DFT (PBEsol) run on Ti impurity in the Σ5 (001) twist GB of bcc Mo, one solute per 0.99 nm² of boundary area (remark: only its sign in r2SCAN was checked against measurements) finished: free-surface minus interface segregation energy per solute atom (Rice-Wang, negative = embrittling), with the most stable site on either fracture surface = -0.33 eV
DFT (PBEsol) run on C in the symmetric tilt Σ3(111)/[11̄0] GB of fcc Cu, one solute per 0.66 nm² of boundary area (remark: only its sign in r2SCAN was checked against measurements) finished: free-surface minus interface segregation energy per solute atom (Rice-Wang, negative = embrittling), with the most stable site on either fracture surface = -0.25 eV